r²SCAN gives monoclinic La3Mg2Sn4 in C2/m, no. 12 a σ_abs/V for a small spherical nanoparticle in water at λ = 400–700 nm of 12 μm²/μm³ and a σ_abs/V for a small spherical nanoparticle in water at λ = 700–1350 nm of 4.9 μm²/μm³.
r²SCAN predicts that CaInGe in C2/m has a σ_abs/V for a small spherical nanoparticle in water at λ = 400–700 nm of 10 μm²/μm³ and a σ_abs/V for a small spherical nanoparticle in water at λ = 700–1350 nm of 3.3 μm²/μm³.
r²SCAN gives tetragonal Mg4ZnGa5 in P4/mmm, no. 123 a σ_abs/V for a small spherical nanoparticle in water at λ = 400–700 nm of 9.1 μm²/μm³ and a σ_abs/V for a small spherical nanoparticle in water at λ = 700–1350 nm of 0.51 μm²/μm³.
r²SCAN predicts that rhombohedral Rh3Zn3Sb in R-3m, no. 166 has a σ_abs/V for a small spherical nanoparticle in water at λ = 400–700 nm of 23 μm²/μm³ and a σ_abs/V for a small spherical nanoparticle in water at λ = 700–1350 nm of 4.3 μm²/μm³.
r²SCAN gives ZrNiGa2 in Cmcm a σ_abs/V for a small spherical nanoparticle in water at λ = 400–700 nm of 12 μm²/μm³ and a σ_abs/V for a small spherical nanoparticle in water at λ = 700–1350 nm of 4.1 μm²/μm³.
r²SCAN gives tetragonal CuAu2GeSe4 in I-4, no. 82 a σ_abs/V for a small spherical nanoparticle in water at λ = 400–700 nm of 13 μm²/μm³ and a σ_abs/V for a small spherical nanoparticle in water at λ = 700–1350 nm of 11 μm²/μm³.
r²SCAN predicts that B2 PdCu in Pm-3m has a σ_abs/V for a small spherical nanoparticle in water at λ = 400–700 nm of 19 μm²/μm³ and a σ_abs/V for a small spherical nanoparticle in water at λ = 700–1350 nm of 5.6 μm²/μm³.
r²SCAN predicts that tetragonal LaIr2Ge2 in P4/nmm, no. 129 has a σ_abs/V for a small spherical nanoparticle in water at λ = 400–700 nm of 17 μm²/μm³ and a σ_abs/V for a small spherical nanoparticle in water at λ = 700–1350 nm of 5.5 μm²/μm³.
r²SCAN predicts that Sc2PdS in Cmcm has a σ_abs/V for a small spherical nanoparticle in water at λ = 400–700 nm of 20 μm²/μm³ and a σ_abs/V for a small spherical nanoparticle in water at λ = 700–1350 nm of 9.2 μm²/μm³.
r²SCAN gives LaYCo in P21/m a σ_abs/V for a small spherical nanoparticle in water at λ = 400–700 nm of 15 μm²/μm³ and a σ_abs/V for a small spherical nanoparticle in water at λ = 700–1350 nm of 5.2 μm²/μm³.
r²SCAN gives LaYRhIr in F-43m a σ_abs/V for a small spherical nanoparticle in water at λ = 400–700 nm of 17 μm²/μm³ and a σ_abs/V for a small spherical nanoparticle in water at λ = 700–1350 nm of 5.8 μm²/μm³.
r²SCAN gives orthorhombic Pr2Ga in Pnma, no. 62 a σ_abs/V for a small spherical nanoparticle in water at λ = 400–700 nm of 14 μm²/μm³ and a σ_abs/V for a small spherical nanoparticle in water at λ = 700–1350 nm of 4.4 μm²/μm³.
r²SCAN gives monoclinic Ca4PdPt in C2/c, no. 15 a σ_abs/V for a small spherical nanoparticle in water at λ = 400–700 nm of 41 μm²/μm³ and a σ_abs/V for a small spherical nanoparticle in water at λ = 700–1350 nm of 5.9 μm²/μm³.
r²SCAN gives tetragonal Ir2HfAl in P4/mmm, no. 123 a σ_abs/V for a small spherical nanoparticle in water at λ = 400–700 nm of 12 μm²/μm³ and a σ_abs/V for a small spherical nanoparticle in water at λ = 700–1350 nm of 9.0 μm²/μm³.
r²SCAN predicts that cubic SrYIr4 in F-43m, no. 216 has a σ_abs/V for a small spherical nanoparticle in water at λ = 400–700 nm of 13 μm²/μm³ and a σ_abs/V for a small spherical nanoparticle in water at λ = 700–1350 nm of 2.3 μm²/μm³.
r²SCAN gives cubic Mg3Rh2Ga in Fd-3m, no. 227 a σ_abs/V for a small spherical nanoparticle in water at λ = 400–700 nm of 17 μm²/μm³ and a σ_abs/V for a small spherical nanoparticle in water at λ = 700–1350 nm of 4.9 μm²/μm³.
r²SCAN predicts that hexagonal Zr4InSiC2 in P-6m2, no. 187 has a σ_abs/V for a small spherical nanoparticle in water at λ = 400–700 nm of 16 μm²/μm³ and a σ_abs/V for a small spherical nanoparticle in water at λ = 700–1350 nm of 5.3 μm²/μm³.
r²SCAN predicts that orthorhombic copper germanium selenide has a σ_abs/V for a small spherical nanoparticle in water at λ = 400–700 nm of 10 μm²/μm³ and a σ_abs/V for a small spherical nanoparticle in water at λ = 700–1350 nm of 6.1 μm²/μm³.
r²SCAN predicts that tetragonal DyNi2Ge2 in I4/mmm, no. 139 has a σ_abs/V for a small spherical nanoparticle in water at λ = 400–700 nm of 20 μm²/μm³ and a σ_abs/V for a small spherical nanoparticle in water at λ = 700–1350 nm of 8.5 μm²/μm³.
r²SCAN gives orthorhombic Ti5RhIr6 in Immm, no. 71 a σ_abs/V for a small spherical nanoparticle in water at λ = 400–700 nm of 7.2 μm²/μm³ and a σ_abs/V for a small spherical nanoparticle in water at λ = 700–1350 nm of 3.0 μm²/μm³.
r²SCAN predicts that tetragonal Sr2ScAu3Sn4 in P-4m2, no. 115 has a σ_abs/V for a small spherical nanoparticle in water at λ = 400–700 nm of 18 μm²/μm³ and a σ_abs/V for a small spherical nanoparticle in water at λ = 700–1350 nm of 6.3 μm²/μm³.
r²SCAN gives La2PtSn3 in Cm a σ_abs/V for a small spherical nanoparticle in water at λ = 400–700 nm of 14 μm²/μm³ and a σ_abs/V for a small spherical nanoparticle in water at λ = 700–1350 nm of 4.8 μm²/μm³.
r²SCAN gives monoclinic Ca5Al4 in C2/m, no. 12 a σ_abs/V for a small spherical nanoparticle in water at λ = 400–700 nm of 32 μm²/μm³ and a σ_abs/V for a small spherical nanoparticle in water at λ = 700–1350 nm of 6.3 μm²/μm³.
r²SCAN gives tetragonal V2Ni9Zn in P4/mmm, no. 123 a σ_abs/V for a small spherical nanoparticle in water at λ = 400–700 nm of 8.9 μm²/μm³ and a σ_abs/V for a small spherical nanoparticle in water at λ = 700–1350 nm of 2.1 μm²/μm³.
r²SCAN predicts that TaMoPt2 in P4/mmm has a σ_abs/V for a small spherical nanoparticle in water at λ = 400–700 nm of 10 μm²/μm³ and a σ_abs/V for a small spherical nanoparticle in water at λ = 700–1350 nm of 3.7 μm²/μm³.
r²SCAN predicts that orthorhombic BaPtCuAl5 in Imm2, no. 44 has a σ_abs/V for a small spherical nanoparticle in water at λ = 400–700 nm of 14 μm²/μm³ and a σ_abs/V for a small spherical nanoparticle in water at λ = 700–1350 nm of 5.6 μm²/μm³.
r²SCAN gives monoclinic CoNi3Ge4 in Pm, no. 6 a σ_abs/V for a small spherical nanoparticle in water at λ = 400–700 nm of 12 μm²/μm³ and a σ_abs/V for a small spherical nanoparticle in water at λ = 700–1350 nm of 4.2 μm²/μm³.
r²SCAN gives tetragonal CaPtP in I41md, no. 109 a σ_abs/V for a small spherical nanoparticle in water at λ = 400–700 nm of 24 μm²/μm³ and a σ_abs/V for a small spherical nanoparticle in water at λ = 700–1350 nm of 9.4 μm²/μm³.
r²SCAN gives rhombohedral MgAg6Zn12 in R-3m, no. 166 a σ_abs/V for a small spherical nanoparticle in water at λ = 400–700 nm of 8.3 μm²/μm³ and a σ_abs/V for a small spherical nanoparticle in water at λ = 700–1350 nm of 3.5 μm²/μm³.
r²SCAN gives tetragonal ScAg3Au12 in P4/mmm, no. 123 a σ_abs/V for a small spherical nanoparticle in water at λ = 400–700 nm of 28 μm²/μm³ and a σ_abs/V for a small spherical nanoparticle in water at λ = 700–1350 nm of 2.3 μm²/μm³.
r²SCAN predicts that tetragonal LaAuZn2In in I-4m2, no. 119 has a σ_abs/V for a small spherical nanoparticle in water at λ = 400–700 nm of 22 μm²/μm³ and a σ_abs/V for a small spherical nanoparticle in water at λ = 700–1350 nm of 6.8 μm²/μm³.
r²SCAN predicts that tetragonal MgCu5Al2 in I41/amd, no. 141 has a σ_abs/V for a small spherical nanoparticle in water at λ = 400–700 nm of 17 μm²/μm³ and a σ_abs/V for a small spherical nanoparticle in water at λ = 700–1350 nm of 4.7 μm²/μm³.